First-principles data

Calculations on tetragonal HfO8Ti2Zr in P422, No. 89 (-4.5% uniaxial strain parallel to [110]) with SCAN (remark: doubtful) yield an electron effective mass of 3.51 electron masses.